DFT results

Crystal & Space group & System & Functional & Remark & Result \\
\hline
bulk NiCl2 & R-3m & etch reaction NiCl2(s) + HNMe2(g) → NiCl(NMe2)(g) + HCl(g) & HSE06-D3(BJ)//r²SCAN+rVV10 & only r2SCAN+rVV10 has a lab check's verdict & overall reaction energy, normalized per atom removed 3.34 eV \\
rutile TiO2 with 2 Al for Ti and 1 O vacancy in 8 formula units & - & lowest arrangement found, (110) film clamped to the lattice of RuO2, space group Cm, the ideal rutile cell's axes a ≤ b, single domain at 0 K and fixed strain & r²SCAN+rVV10 with PBEsol's Born charges and ε∞ & this method missed its lab check; the cell is polar, so this may be a frozen ferroelectric's response; undoped rutile TiO2 comes out much too soft & relative permittivity normal to the film between −1 and +1 MV/cm 31.8; field-induced polarization perpendicular to the film at 1 MV/cm, for the stiffer field polarity 2.62 μC/cm2; electrostatic energy density stored at 1 MV/cm in the dielectrically stiffer direction along the film normal 1.29 J/cm³ \\